Si(110) with a monolayer of H (one on each outermost Si atom), etch step (*Si)(*SiH)2Si• + CF3I(g) → (*Si)(*SiH)2SiI + CF3(g) (the dangling bond taking I from CF3I), periodic slab with a lateral area of 1.25 nm² by r2SCAN+rVV10 (remark: the saddle may be that of another motion) => change Δp in the outward component of the cell's electric dipole moment from the starting surface to the activated complex 0.01 e Å, partial atomic charge (Hirshfeld) of the reacting Si in the transition structure 0.01 e, partial atomic charge (Hirshfeld) of the reacting C in the transition structure 0.26 e, partial atomic charge (Hirshfeld) of the reacting I in the transition structure 0.07 e